Within r2SCAN, YTi$_{4}$Mn$_{2}$ [I4/mmm] is found to have a bulk modulus B$_{0}$ of 77 GPa.